Computed values

## Si(110) slab with H atoms on the remaining surface sites, band of the Si-H stretch of SiH bonded to three Si (3 modes per cell) at the reacting site after the step SiH2Cl2(g) → SiHCl2* + H* (at two bonded surface atoms (bare Si and bare Si)), simulation cell of 1.3 nm²
rev-vdW-DF2 results
remark: not checked against measurements; the product may have lower forms
absolute IR intensity A per cell (E-field perpendicular to the surface): 15 km/mol

## α-cristobalite SiO2(101) with 4.9 single silanols per nm², band of the C-C stretch of CH3 bonded to C (mixed with the rock of CH3 bonded to C; bend of CH bonded to two C and Ru; one mode per cell) at the reacting site after the step O-H* + Ru(EtCp)(dmpd) → O-Ru(EtCp)* + Hdmpd (dmpd = 2,4-dimethylpentadienyl), 1.6 nm² cell
r2SCAN+rVV10 results
remark: not checked against measurements; the product may have lower forms
absolute IR intensity A per cell (E-field perpendicular to the surface): 0.2 km/mol